Computed values

Calculations on Ge3SnTe4 in Pm, #6 with rev-vdW-DF2 yield a minimum distance from Sn to its nearest neighbors of 2.999 Å and a longest Sn–neighbour distance in the first coordination sphere of 3.307 Å.
Calculations on a sheet of BiSbSe2Te (-2% biaxial strain in its plane) with r2SCAN yield an average nearest-neighbor distance ⟨d_NN⟩ of 2.888 Å, an out-of-plane distance between the outermost atoms of 7.349 Å, a minimum distance from Sb to its nearest neighbors of 2.800 Å and a longest Sb–neighbour distance in the first coordination sphere of 3.146 Å.
Calculations on Ag3AuI4 in P3m1, #156 (ε_biax = -1.5% in the (0001) plane, all other strains zero) with PBE+D3(BJ) yield an E_strain of 2.909 meV per atom and an average in-plane stress (σ_xx + σ_yy)/2 (tensile > 0) of -1.030 GPa.
Calculations on O8PbSiSn2 in P2, #3 with r2SCAN (remark: doubtful) yield an orientationally averaged effective hole mass (harmonic average) of 2.417 m₀.
Calculations on Cd2GeO6Sn in R3, #146 (under biaxial strain of -0.5% in the (0001) plane) with PBE+D3+SOC yield an electron band mass of 0.14 m₀.
Calculations on As6Nb5 in P63/mcm, #193 with PET-OMat-S (machine-learned potential) yield an incompressibility of 89 GPa.
Calculations on Al6Co2CuNiRh2 in Pmm2, #25 with PBE yield a mean density of states in a window of roughly ±0.4 eV centred on E_F of 0.361 states/eV per atom.
With MS2, we obtain for Ag3PS3 in R3c, #161 an electron band mass of 0.45 m₀.
With PBE, we obtain for CdNiSe2 in R3m (+1.6% biaxial strain in the (0001) plane) a mean density of states in a window of roughly ±0.2 eV centred on E_F of 0.719 states/eV per atom, a Fermi velocity averaged over the Fermi surface of 3.145 10⁵ m/s, a spin polarisation of the electronic states near the Fermi level of -23.90 %, a highest spin moment of any atom of 0.761 Bohr magnetons, an E_strain of 2.463 meV per atom and an average in-plane stress (σ_xx + σ_yy)/2 (tensile > 0) of 1.272 GPa.
Calculations on MgO2Zn in Cm, #8 with PBE+D3(BJ) yield an electron band mass of 0.27 m₀.
With MEAM (force field), we obtain for CoFe6Mn in Pmm2, #25 (at 8 GPa) an average volume per atom of 11.3 Å³ per atom.
Calculations on BaBiNaO6Zr in P4/nmm, #129 (uniaxial strain ∥ [110]: -1.5%) with SCAN yield a calculated bandgap energy of 1.97 eV.